Calculations on the V_N–V_Si center in sinoite (Si2N2O) (charge +1, spin 1, about C1 symmetry, nucleus: Si with 1 O at 1.61 Å and 3 N at 1.70 to 1.95 Å, 6.61 Å from the atom with the most spin) with HSE06 yield a net spin within the atom's Voronoi cell of 0.012 electrons, a net s-electron spin within the atom's projector augmented-wave sphere of 0.001 electrons, a spin-up minus spin-down p occupation in the atom's PAW sphere of 0.002 electrons and an integrated d spin density inside the atomic PAW sphere of 0.002 electrons. With HSE06, we obtain for the N_O–V_Zn center in wurtzite ZnO (space group #186) (charge -2, spin 1/2, about Cs symmetry, nucleus: O with 4 Zn at 1.95 to 2.03 Å, 3.06 Å from the atom with the most spin, mean of 2 alike) a ¹⁷O Fermi contact term of -12.4 MHz, a uniaxial hyperfine constant b of the oxygen-17 nucleus (A∥ = a + 2b) of -3.21 MHz, a quadrupolar coupling constant χ of oxygen-17 of 0.60 MHz, a quadrupolar asymmetry parameter η_Q of 0.32, a net spin within the atom's Voronoi cell of 0.018 electrons and a net s-electron spin within the atom's projector augmented-wave sphere of 0.002 electrons.